non-polar orthorhombic (Pbcn) Hf0.5Zr0.5O2 with S on 1.56% of the anion sites, stress-free, one quasi-random Hf16Zr16O63S cell | PBEsol (remark: not checked against measurements) | shortest edge of the pseudocubic cell: 4.971 Å | middle edge of the pseudocubic cell: 5.206 Å | longest edge of the pseudocubic cell: 5.691 Å
antipolar Pbca Hf0.5Zr0.5O2 co-doped with 3.12% La and 3.12% Gd on the cation sublattice and charge-compensated by 1.56% vacancies on the O sublattice, stress-free, one quasi-random Hf15Zr15LaGdO63 cell | LDA (remark: not checked against measurements) | shortest edge of the pseudocubic cell: 4.987 Å | middle edge of the pseudocubic cell: 5.051 Å | longest edge of the pseudocubic cell: 5.215 Å
barium-doped Hf0.5Zr0.5O2, antipolar orthorhombic phase (Pbca), 3.12% of cation sites doped, 1.56% of oxygen sites vacant as compensation, clamped to the polar phase's (111) plane at +1% biaxial strain, in its own lowest orientation, one quasi-random Zr16Hf15BaO63 cell | LDA (remark: not checked against measurements) | shortest edge of the pseudocubic cell: 5.009 Å | middle edge of the pseudocubic cell: 5.068 Å | longest edge of the pseudocubic cell: 5.238 Å